First-principles data

According to r2SCAN, C trapped at a vacancy in Pd (Fm3̄m) (C adjacent to 5 Pd) (remark: run without spin, though r2SCAN would give the crystal moments) has a closest C-Pd contact of 1.95 Å, a d(C–nearest occupied ideal Pd site) of 1.86 Å and a C displacement from the center of the nearest Pd vacancy of 2.1 Å.